zinc tetracyanonickelate(II) [Cccm]; r2SCAN; volumetric mass density 2.17 g/cm3; E_hull (compound itself excluded from the hull) 260 meV per atom; cohesive energy E_c 5.39 eV atom⁻¹
BaCuScTe3 [Cmcm]; r2SCAN+rVV10; volumetric mass density 6.00 g/cm3; E_hull (compound itself excluded from the hull) -28 meV per atom; cohesive energy E_c 4.38 eV atom⁻¹
Cd2RbSb2 [P-3m1]; r2SCAN+rVV10; volumetric mass density 5.50 g/cm3; E_hull (compound itself excluded from the hull) 66 meV per atom; cohesive energy E_c 2.10 eV atom⁻¹; density of states at the Fermi level 0.51 per eV per atom
MnLi2F5 [C2/c]; r2SCAN+U; volumetric mass density 3.24 g/cm3; E_hull (compound itself excluded from the hull) -1 meV per atom
RuAs2O6 [P-31m]; r2SCAN; volumetric mass density 6.47 g/cm3; E_hull (compound itself excluded from the hull) 108 meV per atom; cohesive energy E_c 4.35 eV atom⁻¹
lanthanum oxysulfide [Amm2]; r2SCAN; volumetric mass density 5.37 g/cm3; E_hull (compound itself excluded from the hull) 76 meV per atom [measured: La2O2S (P-3m1): density = 5.77 g/cm³]
CdTlCs2Br2Cl4 [P4/mmm], no spin; r2SCAN+rVV10; volumetric mass density 4.47 g/cm3; cohesive energy E_c 2.94 eV atom⁻¹; density of states at the Fermi level 0.043 per eV per atom
Co3PaB2 [P6/mmm]; PBEsol; volumetric mass density 11.20 g/cm3; density of states at the Fermi level 0.69 per eV per atom
SiS4 [I4_1/amd]; r2SCAN+rVV10; volumetric mass density 2.03 g/cm3; E_hull (compound itself excluded from the hull) 173 meV per atom; cohesive energy E_c 3.70 eV atom⁻¹
In2Pd2Sr [I4/mmm]; PBEsol; volumetric mass density 7.49 g/cm3; density of states at the Fermi level 0.45 per eV per atom
3R-copper scandium oxide; r2SCAN; volumetric mass density 4.59 g/cm3; E_hull (compound itself excluded from the hull) 12 meV per atom; cohesive energy E_c 5.99 eV atom⁻¹
NbBaO3 [P6_3/mmc]; r2SCAN; volumetric mass density 6.35 g/cm3; cohesive energy E_c 6.44 eV atom⁻¹